Simulation summary

| Formula | Space group | Functional | Result |
|---|---|---|---|
| Tl2CoCl2F2 | C2/m | r2SCAN+U+rVV10 | hole mass (at 4° from a) 1.2 m_e; hole mass (along b) 2.2 m_e; hole mass (at 4° from the normal to the ab plane) 4.5 m_e |
| MgCdS2 | R-3m | r2SCAN meta-GGA | hole mass (in the ab plane) 1.2 m_e; hole mass (along c) 1.0 m_e |